First-principles data

Formula & Symmetry & Case & Method & Remark & Result \\
\hline
SiAs2O7 & P21/c & - & HSE06 & - & computed band gap 4.29 eV \\
W3VS8 & P-6m2, No. 187 & Bi substitutional on W (Bi_W) (site 2 of 2), doped with 16.7% bismuth & PBE+D3(BJ) & - & lattice constant a 3.179 Å; lattice constant c 24.38 Å; mean distance from the doped site to its 6 nearest neighbours 2.798 Å; change in volume per atom 3.589 % \\
BaMg2 & - & (10-10) film, about 11 Å thick, with Na for the outermost Mg & PBEsol & - & work function 2.45 eV \\
FeB-type titanium monosilicide & Pnma, No. 62 & (001) facet, 9.9 Å thick film & r2SCAN+rVV10 & - & work function 4.19 eV \\
Hf2TiN3 & C2/m, No. 12 & neutral Hf on the Ti site (Hf_Ti), 36-atom supercell, referenced to the pure elements & PET-MAD-S 1.6 (machine-learned potential) & - & formation energy 0.14 eV \\
Mo6IrPt & Pm-3 & Ni substituting for Pt, 1 in 4 & AM05 & doubtful: the average over energy may be far from the value at the Fermi level itself, and can even change the other way & density of states within about 0.4 eV of the Fermi level 1.095 states/eV per atom \\
bromargyrite (silver(I) bromide) & - & Hg substitutional on Ag (Hg_Ag), 1/16 substitution & PBE+D3(BJ) & doubtful: it includes the strain energy of another functional's geometry & substitution energy 0.30 eV \\
Tl2BiSbSe4 & C2/m, No. 12 & (010) facet, 4.2 Å thick film & PET-OMat-S (machine-learned potential) & - & surface energy 0.13 J/m2 \\